First-principles data

* Os2NBr8 [P-1]: r²SCAN+rVV10 spacing between the uppermost valence band and the next one of like spin 0.03 eV
* Ba4La2Cu2O9 [P-4n2]: DFT (r2SCAN) spacing between the uppermost valence band and the next one of like spin 0.00 eV
* RbEuAsS3 [P2_1/c, monoclinic]: r²SCAN+rVV10 spacing between the uppermost valence band and the next one of like spin 0.00 eV, separation of the valence-band edges of the two spin channels 2.00 eV
* Cs2CoVS4 [Fddd, orthorhombic]: r²SCAN+rVV10 spacing between the uppermost valence band and the next one of like spin 0.00 eV
* RbCuFe(PO4)2 [P2_1/c, monoclinic]: r²SCAN+U spacing between the uppermost valence band and the next one of like spin 0.00 eV
* Rb2USnSe4 [P2/m, monoclinic]: r²SCAN+rVV10 spacing between the uppermost valence band and the next one of like spin 0.19 eV
* Ag2As2O7 [C2/c, monoclinic]: DFT (r2SCAN) spacing between the uppermost valence band and the next one of like spin 0.00 eV
* RbBiMnTe3 [P2_1/m, monoclinic]: r²SCAN+rVV10 spacing between the uppermost valence band and the next one of like spin 0.00 eV
* PrFeGe2O7 [P2_1/c, monoclinic]: r²SCAN+U spacing between the uppermost valence band and the next one of like spin 0.00 eV
* NiPd(BO3)2 [R-3, rhombohedral]: r²SCAN+U spacing between the uppermost valence band and the next one of like spin 0.00 eV
* Cs3RuF6 [C2/m, monoclinic]: DFT (r2SCAN) spacing between the uppermost valence band and the next one of like spin 0.00 eV, separation of the valence-band edges of the two spin channels 0.43 eV
* Li5Mn3Fe2O10 [P-1]: r²SCAN+U spacing between the uppermost valence band and the next one of like spin 0.01 eV
* C2H5Cu2N5O5S [P2_1/c, monoclinic]: r²SCAN+rVV10 spacing between the uppermost valence band and the next one of like spin 0.00 eV
* NdMnAsO [P4/nmm, tetragonal]: DFT (r2SCAN) spacing between the uppermost valence band and the next one of like spin 0.00 eV
* Fr2LiYbBr6 [Fm-3m]: r²SCAN+rVV10 spacing between the uppermost valence band and the next one of like spin 0.00 eV
* CoSnF6·6H2O [P-1, triclinic]: r²SCAN+U+rVV10 spacing between the uppermost valence band and the next one of like spin 0.09 eV, separation of the valence-band edges of the two spin channels 0.59 eV
* Cs2NaEuCl6 [Fm-3m]: r²SCAN+rVV10 spacing between the uppermost valence band and the next one of like spin 0.00 eV, separation of the valence-band edges of the two spin channels 0.23 eV
* LaFePoO6 [P-31c, trigonal]: r²SCAN+U spacing between the uppermost valence band and the next one of like spin 0.00 eV
* Li4TaVO6 [C2, monoclinic]: r²SCAN+U spacing between the uppermost valence band and the next one of like spin 0.00 eV
* Cs2Mn3S4 [Ibam, orthorhombic]: r²SCAN+rVV10 spacing between the uppermost valence band and the next one of like spin 0.01 eV
* Fr2LiEuCl6 [Fm-3m]: r²SCAN+rVV10 spacing between the uppermost valence band and the next one of like spin 0.00 eV, separation of the valence-band edges of the two spin channels 0.20 eV
* NpZrN2Te [P2_1/m, monoclinic]: DFT (r2SCAN) spacing between the uppermost valence band and the next one of like spin 0.20 eV
* NiPaIrO6 [P4_2nm, tetragonal]: r²SCAN+U spacing between the uppermost valence band and the next one of like spin 0.00 eV
* CoTaWO6 [P4_2nm, tetragonal]: r²SCAN+U spacing between the uppermost valence band and the next one of like spin 0.00 eV
* Rb2SnVI6 [Fm-3m, cubic]: r²SCAN+U+rVV10 spacing between the uppermost valence band and the next one of like spin 0.00 eV
* K3La2CeS6 [C2/m, monoclinic]: r²SCAN+rVV10 spacing between the uppermost valence band and the next one of like spin 2.06 eV, separation of the valence-band edges of the two spin channels 2.04 eV
* Ba2SmOsO6 [Fm-3m, cubic]: DFT (r2SCAN) spacing between the uppermost valence band and the next one of like spin 0.32 eV
* CaFeF5 [C2/c, monoclinic]: r²SCAN+U spacing between the uppermost valence band and the next one of like spin 0.02 eV
* Li3CeBi2 [P-3m1]: DFT (r2SCAN) spacing between the uppermost valence band and the next one of like spin 0.00 eV
* NiP3O9 [Pccn, orthorhombic]: r²SCAN+U spacing between the uppermost valence band and the next one of like spin 0.09 eV
* Na2NpTaN4 [P2/m, monoclinic]: DFT (r2SCAN) spacing between the uppermost valence band and the next one of like spin 0.48 eV
* RbK2PtO4 [I-4m2]: DFT (r2SCAN) spacing between the uppermost valence band and the next one of like spin 0.25 eV